crystal, space group, experiment, theory, result
rhombohedral W2CrFe3, "R-3m, No. 166", -, r2SCAN, V_zz(W) 2.16 ×10²¹ V/m²; quadrupole asymmetry parameter for tungsten 0.00; V_zz(Cr) -0.58 ×10²¹ V/m²; quadrupole asymmetry parameter for chromium 0.00; Cr NQCC (absolute value) 2.09 MHz; highest Cr NQR frequency 1.05 MHz
orthorhombic SrLaNi2Ge4, "Amm2, No. 38", -, r2SCAN, absorptive part ε_2 of the interband dielectric function averaged from 800 to 2500 nm 24
trigonal Ag2Zn, "P-3m1, No. 164", -, r2SCAN, absorptive part ε_2 of the interband dielectric function averaged from 800 to 2500 nm 2.7
monoclinic BaP4O11, "P2_1/c, No. 14", -, r2SCAN, mean Bader basin volume V_Bader of Ba 26.3 Å^3; mean Bader basin volume V_Bader of P 3.0 Å^3; mean Bader basin volume V_Bader of O 18.0 Å^3
rhombohedral potassium hexafluoroosmate(V), "R-3, No. 148", -, GW (G0W0@r2SCAN), computed smallest direct gap 5.60 eV; quasiparticle residue at the top of the valence band 0.80; quasiparticle weight at the conduction band minimum 0.81
PbCdMnF6, P-31c, -, r2SCAN+U, depth of the other spin channel's band edge below the valence band maximum 1.61 eV; onset of opposite-spin states above the bottom of the conduction band 0.17 eV
rhombohedral V3Mo4, "R-3, No. 148", -, r2SCAN, intensity reflection coefficient at 450 nm 56 %; intensity reflection coefficient at 550 nm 60 %; intensity reflection coefficient at 633 nm 60 %; intensity reflection coefficient at 650 nm 60 %
hexagonal LaAgAu, "P-6m2, No. 187", -, r2SCAN, reflection dip wavelength λ_dip 560 nm; R_min at the reflectivity dip 55 %
CsCd2Cl5, Cmcm, -, r2SCAN+rVV10, V_zz(Cs) -5.18 ×10²¹ V/m²; quadrupole asymmetry parameter for cesium 0.29; Cs NQCC (absolute value) 0.430 MHz; highest Cs NQR frequency 0.091 MHz; V_zz(Cd) 9.54 ×10²¹ V/m²; quadrupole asymmetry parameter for cadmium 0.46
monoclinic Cs2Li2PuTe4, "C2/m, No. 12", -, r2SCAN+rVV10, V/N 35.3 Å³/atom
triclinic MgPd7Au4, "P-1, No. 2", -, r2SCAN, number of electrons in occupied 4d states per Pd atom 9.4; barycentre of the filled part of the Pd 4d band referenced to the Fermi energy -2.17 eV; number of electrons in occupied 5d states per Au atom 9.7; barycentre of the filled part of the Au 5d band referenced to the Fermi energy -4.08 eV
rhombohedral MgPdF6, "R-3, No. 148", -, r2SCAN, V_zz(Mg) -0.189 ×10²¹ V/m²; quadrupole asymmetry parameter for magnesium 0.00; Mg NQCC (absolute value) 0.911 MHz; highest Mg NQR frequency 0.273 MHz; V_zz(F) 22.3 ×10²¹ V/m²; quadrupole asymmetry parameter for fluorine 0.14
monoclinic CaZn2(O2)(PO4)2, "C2/c, No. 15", -, r2SCAN, bulk/shear modulus ratio 2.96; speed of longitudinal sound waves 4.86 km s⁻¹; transverse sound velocity 2.34 km s⁻¹; mean acoustic wave velocity 2.63 km s⁻¹; T_D 329 K; theoretical minimum κ_L 0.93 W/(m K)
monoclinic Pb3GaCl7, "C2/m, No. 12", -, r2SCAN+rVV10, V/N 28.6 Å³/atom
monoclinic Ag2As3, "C2/m, No. 12", -, r2SCAN, E_hull 56 meV/atom; cohesion energy 2.81 eV/atom; ρ 6.36 g/cm3
orthorhombic CaY2, "Cmcm, No. 63", -, r2SCAN, magnetization 0.16 T; spin polarisation P(E_F) -4 %
tetragonal HfCo2RuB, "P4/mmm, No. 123", -, r2SCAN, V_zz(Hf) 9.83 ×10²¹ V/m²; quadrupole asymmetry parameter for hafnium 0.00; Hf NQCC (absolute value) 801 MHz; highest Hf NQR frequency 172 MHz; V_zz(Co) -4.07 ×10²¹ V/m²; quadrupole asymmetry parameter for cobalt 0.17
PtAuSb, C2/m, -, r2SCAN, interband ε_2 at 3 eV 12; interband ε_2 at 5 eV 7.8
orthorhombic Ti4GeN2, "Cmcm, No. 63", -, r2SCAN, interband ε_2 at 0.5 eV 54; interband ε_2 at 0.75 eV 55; interband ε_2 at 1 eV 46; interband ε_2 at 1.25 eV 33; interband ε_2 at 1.5 eV 24; interband ε_2 at 2 eV 18
monoclinic NbMo5, "C2/m, No. 12", -, r2SCAN, mean Bader basin volume V_Bader of Nb 14.2 Å^3; mean Bader basin volume V_Bader of Mo 16.3 Å^3
tetragonal Cu5AuGa2, "I4/mmm, No. 139", -, r2SCAN, distance between the nearest copper and gold atoms 2.63 Å; nearest-neighbour Cu–Cu distance 2.63 Å; distance between the nearest copper and gallium atoms 2.63 Å
trigonal barium borophosphate, "P3_121, No. 152", -, r2SCAN, r2SCAN E_g w/o SOC 6.40 eV
Zr3FeIr2, Cmmm, -, r2SCAN, magnetization 0.15 T; spin polarisation P(E_F) 17 %
orthorhombic NaPdPu2S4, "Cmcm, No. 63", -, HSE06, computed band gap in one spin channel 2.18 eV
rhombohedral LaPt9In2, "R-3m, No. 166", -, r2SCAN, computed energy band gap 0.00 eV
tetragonal Ba2Sr2Bi2Se, "I4/mmm, No. 139", -, r2SCAN+rVV10 shifted to the HSE06 gap, real part of the refractive index at 589 nm with the electric field perpendicular to c 3.57; RI at 589 nm (along c) 3.81
monoclinic Sr2ZrMoO6, "P2_1/c, No. 14", -, r2SCAN+U, Bader partial charge averaged over Sr sites 1.62 e; Bader partial charge averaged over Zr sites 2.62 e; Bader partial charge averaged over Mo sites 2.36 e; Bader partial charge averaged over O sites -1.37 e
SrCaMo2O8, I-4m2, -, r2SCAN shifted to the HSE06 gap, static refractive index n(0) 1.90; optical permittivity ε_opt 3.60; 589 nm refractive index 1.94; optical anisotropy Δn in the long-wavelength limit 0.104; birefringence value (Δn) at λ = 589 nm 0.112; Abbe number 33
tetragonal chromium heminitride, "I4_1/amd, No. 141", -, r2SCAN, distance between the nearest chromium and nitrogen atoms 1.97 Å
tetragonal ThMo2Si2C, "P4/mmm, No. 123", -, r2SCAN, bare intraband plasma frequency ħω_p 3.90 eV; minimum unscreened plasma energy over polarizations 3.81 eV; first (lowest) plasmon energy 17.51 eV; −ε′/ε″ (633 nm) 0.03; solar absorptance of an opaque sample 44 %; visible light transmittance of a 10 nm film 26 %
orthorhombic Sc3RhGaAl2Si2, "Amm2, No. 38", -, r2SCAN, number of electrons in occupied 4p states per Ga atom 2.4; barycentre of the filled part of the Ga 4p band referenced to the Fermi energy -3.93 eV; number of electrons in occupied 3p states per Al atom 2.3; barycentre of the filled part of the Al 3p band referenced to the Fermi energy -3.97 eV; number of electrons in occupied 3p states per Si atom 3.2; barycentre of the filled part of the Si 3p band referenced to the Fermi energy -3.44 eV
trigonal zirconium tungstate, "P-3m1, No. 164", ZrW2O8 (P213): band gap 4.0 eV (powder), r2SCAN, r2SCAN E_g w/o SOC 4.02 eV